We ran HSE06 on r²SCAN geometries on InAlP2 (P-4m2) with Sn on 6.25% of the Al sites (6.8×10²⁰ cm⁻³) (ordered alloy, periodic array of neutral dopants, at the undoped r2SCAN lattice, no spin-orbit coupling) (remark: not checked against measurements) and found that its computed mean energy of the majority-spin Sn s level in the gap above the valence band edge is 1.95 eV, its computed bottom of the majority-spin tin s level in the gap above the valence band edge is 1.86 eV, its computed top of the majority-spin Sn s level in the gap above the valence band edge is 2.07 eV, its filling of the majority-spin Sn s level in the gap is 100 % and its fraction of the majority-spin Sn s in-gap state localized on Sn is 31 %.